Calculations on rocksalt Al0.67Sc0.33N co-doped with 8.33% Ca on the cation sublattice and 8.33% O on the anion sublattice (stress-free, one quasi-random Al28Sc16Ca4N44O4 cell) with r2SCAN+rVV10 yield a N effective coordination number of 5.5, an average bond distance of N to its bonded neighbors of 2.106 Å, an O effective coordination number of 4.7 and an average bond distance of O to its bonded neighbors of 2.106 Å.
Calculations on a C atom (bonded to N and 2 C) of intact adsorbed aniline on hydroxylated wurtzite ZnO(0001), with 5.6 bridging OH per nm² (coverage 0.92 per nm²) with HSE06 ΔSCF on r2SCAN+rVV10 geometries (remark: the slab has an unscreened polarization field; the slab's own field lowers the top's lines by roughly 0.2 eV against the substrate's; a bond of the surface opens) yield a C 1s binding energy (referenced to the vacuum level of the adsorbate-free surface, calibrated to one measured line) of 289.93 eV.
Calculations on interstitial H in non-crystalline In2O3 (180-atom sample no. 1) with HSE06 (relaxed in HSE06) (remark: a learned potential made the glass; the activation energy is too high, to judge by measurements) yield a long-range diffusion barrier relative to the most stable site, q = +1 of 1.19 eV.
Calculations on the reaction O-H* + HfCl4 → O-HfCl3* + HCl at a full inhibitor layer of ethanethiol (bound by EtSH + OH* → C2H5S* + H2O; 3.3 per nm²), less one molecule per cell, on non-crystalline HfO2 with 6.7 surface OH groups per square nanometer (1.19 nm² cell) with ωB97M-V//r2SCAN+rVV10 (remark: not checked against measurements; one patch of a glass that a learned potential made) yield a ΔE_TS (vs. separated reactants) of -0.54 eV, a barrier height measured from the adsorbed state of 1.80 eV, a transition-state destabilization by the inhibitor (positive if raised), inhibited minus uninhibited surface at their respective best sites of 1.06 eV and an overall reaction energy, separated reactants to separated products of -0.53 eV.
Calculations on an N atom (in C2H6N; bonded to 2 C, and to 2 Ru of the surface) of reacted Ta(NMe2)5 (split into C8H24N4Ta (on Ru) and C2H6N (on Ru)) on adsorbate-free Ru (0001) facet (coverage 0.99 per nm²) with r2SCAN on r2SCAN+rVV10 geometries (remark: other products may be lower) yield a Q_Bader of N (ground state) of -1.08 e, a final-state Bader charge of N, including the core-hole charge of -1.13 e and a number of electrons gained by the adsorbate on core-hole formation from Bader analysis, which overestimates the charge transfer of 0.73.
With r²SCAN, we obtain for Ta replacing W (Ta_W) in tungstenite (tungsten disulfide) (space group No. 194) (2H polytype, at the measured lattice, charge -1, atom: W with 6 S at 2.40 to 2.41 Å, 3.2 Å from the defect) a QTAIM atomic charge of W in the ground state of 1.32 e and a change in W Bader charge relative to the perfect crystal of -0.04 e.
Calculations on N_O in amorphous In-Ga-Zn-O (In:Ga:Zn = 2:3:1) (at an O site originally bonded to Ga at 1.91 Å, Zn at 1.95 Å, Zn at 1.98 Å, In at 2.20 Å, Fermi level at the conduction band minimum, against ½N2 and ½O2) with r²SCAN (remark: a learned potential made the glass; not checked against measurements, and a related check on crystals missed; one site in one model) yield a formation energy in charge state -1 of 3.61 eV.
Calculations on the reaction Ge-O + H2 → Ge-H + H-O of one molecule with one Ge-O bond in glassy GeO2 (at one 1.77 Å bond picked for a low transition state and for a low product, with the attacked Ge bonded to 4 O, and the leaving O to 2 Ge at an angle of 114° to the bond) with r2SCAN on r2SCAN+rVV10 geometries (remark: barely checked against measurements; a learned potential made the glass; probably about 0.2 eV too low, to judge by coupled cluster on molecules; reducing the cations instead may be far more favourable) yield a saddle-point energy (isolated molecule + pristine glass taken as zero) of 1.44 eV and an activation energy relative to the molecule's lowest-energy state next to the bond of 1.16 eV.
With PBEsol, we obtain for TiO2 in its anatase form ((100) film at +3% biaxial strain, space group Imma, the ideal anatase cell's axes) (remark: not checked against measurements) a lattice constant a of 3.676 Å, a unit-cell edge length b of 3.883 Å, a unit-cell edge length c of 9.839 Å and a formula-unit volume of 35.11 Å^3.
With RPBE//rev-vdW-DF2, we obtain for the reaction CH2CH* → CH2* + CH* on Co(0001) (remark: not checked against measurements) a ΔE_rxn (species adsorbed separately) of 0.23 eV.
With HSE06 ΔSCF on r2SCAN+rVV10 geometries, we obtain for a surface O atom (bonded to H, and to Ge of the adsorbate; accepting an H bond from O, donating an H bond to O; 1.4 Å above the adsorbate-free surface's top heavy atom) beside reacted GeF4 (split into F3GeHO (with OH from the slab, with no bond to the surface) and F (on Si)) on α-cristobalite SiO2(101) surface with 4.9 single silanol groups per nm² (coverage 0.61 per nm²) (remark: its lab check passed, but had no case like this; other products may be lower) an O 1s binding energy (referenced to the vacuum level of the adsorbate-free surface, calibrated to one measured line) of 538.78 eV and an O 1s relative binding energy (substrate line set to zero) of 0.83 eV.
Calculations on gaseous W(OH)Cl4I with ωB97X-D3(BJ) yield a μ_tot of 2.00 D.
With B2GP-PLYP-D3(BJ)//ωB97X-D3(BJ), we obtain for the vapor-phase elimination of atomic Br from WCl3Br2 to give WCl3Br (remark: not checked against measurements) a bond cleavage energy at 0 K of 2.31 eV.
Calculations on a (100) superlattice of rutile TiO2 and HfO2 (2 and 2 cation planes in turn, stress-free, space group Pc, the ideal rutile cell's axes) with LDA (remark: the same calculation in PBEsol on the r2SCAN+rVV10 structure missed its lab check) yield a high-frequency dielectric constant along a of 5.68, a relative permittivity at optical frequencies for E ∥ b of 5.80 and an ε^∞_cc of 6.19.
With HSE06, we obtain for a threefold-coordinated Si atom (Si_3≡Si•) near the interface of Al-doped HfO2/SiO2 on Si(001) (0.7 Å into the Si from interface 1, the upper (001) face of Si against SiO2) (remark: one site in one model; this method failed its lab check) an ε_vert(+1→0) − E_V(Si) of 0.32 eV, an E(q = 0, geometry of q = +1) − E(q = 0, relaxed geometry) of 0.30 eV and a 1D configuration coordinate offset ΔQ, charge states +1/0 of 2.7 amu^½ Å.
With CCSD(T)//ωB97X-D3(BJ), we obtain for dissociative electron attachment to gas-phase PH2I yielding I⁻ and PH2 (remark: not checked against measurements) a 0 K thermochemical limit for the reaction of -0.88 eV.
Calculations on the vacancy–vacancy complex (V_O–V_O) in sinoite (disilicon dinitride oxide) (charge -1, spin 1/2, about Cs symmetry, nucleus: Si with 1 O at 1.64 Å and 3 N at 1.72 to 1.74 Å, 3.07 Å from the atom with the most spin, mean of 2 alike) with HSE06 (remark: the isotropic part lacks core polarization) yield an isotropic HFCC of ²⁹Si of -15.5 MHz and an anisotropic ²⁹Si hyperfine constant b (A∥ = a + 2b) of -0.66 MHz.
Calculations on the aqueous equilibrium [Cu(H2O)6]²⁺ + C2H2N3⁻ ⇌ [Cu(C2H2N3)(H2O)5]⁺ + H2O (ligand, in any protonation state: 1,2,4-triazole) with PBE0-D3(BJ)/SMD//B3LYP-D4 with no outer waters (remark: the same calculation in ωB97M-V/SMD missed its lab check; the method's mean absolute error on like measurements is 8.8 log units) yield a log stability constant (log₁₀ K) at 25 °C of 14.1.
With CCSD(T) with measured sublimation enthalpies and rev-vdW-DF2's formation energy of the solid, we obtain for the reaction 5 MoCl4(g) + 16 SiHCl3(g) → Mo5Si3(s) + 13 SiCl4(g) + 16 HCl(g) a reaction enthalpy at 298 K of -9.59 eV.
Calculations on Hf_S defect in a free-standing 1T-HfS2 monolayer with dielectric-dependent range-separated hybrid r2SCAN (remark: such values missed their lab check) yield an E(+2/+1) - E_VBM of 1.66 eV, an E_CBM - E(+2/+1) of 1.39 eV, a vacuum-aligned ε(+2/+1) of -5.83 eV, an E(+1/0) - E_VBM of 2.12 eV, an E_CBM - E(+1/0) of 0.93 eV and a vacuum-aligned ε(+1/0) of -5.38 eV.
Calculations on an F atom (bonded to Si of the surface; accepting an H bond from N) of reacted F2 (split into FH2N (with NH2 from the slab, with no bond to the surface) and F (on Si)) on β-Si3N4(0001) (6.0 NH2/nm², 6.0 NH/nm²) (coverage 0.67 per nm²) with PBEsol ΔSCF on r2SCAN+rVV10 geometries (remark: its lab check passed, but had no case like this; other products may be lower) yield a F 1s binding energy (referenced to the vacuum level of the adsorbate-free surface, calibrated to one measured line) of 689.86 eV.
With ωB97M-V//ωB97X-D3(BJ), we obtain for the gas-phase dissociative electron attachment e⁻ + SnCl4(OH2) → SnCl3(OH2) + Cl⁻ (remark: not checked against measurements) a 0 K thermochemical limit for the reaction of -0.11 eV.
With HSE06 on r2SCAN geometries, we obtain for a Ga atom (bonded to 5 O; to 4 O without the defect; 3.61 Å from the defect) at interstitial H (charge -1; as H on metal; nearest metals Zn at 1.7 Å, Zn at 1.8 Å, Zn at 1.9 Å, Ga at 3.1 Å and Ga at 3.5 Å) in amorphous Ga-Zn-O with Ga:Zn = 2:1 (remark: such values missed their lab check; a learned potential made the glass; usually not the lowest form at this charge; includes a lasting rearrangement of the glass; the sign means little, as η is near 1) a gallium-71 quadrupolar coupling C_Q of 15.8 MHz.
Calculations on CH2CCHCCH* dissociation into CH2CCHC* and CH* on the Al-terminated θ-CuAl2(001) surface with harmonic transition-state theory on RPBE//rev-vdW-DF2 (remark: the surface itself rearranges) yield a log10(k_rev/s⁻¹) at 300 °C, per site at unit coverages of -0.6.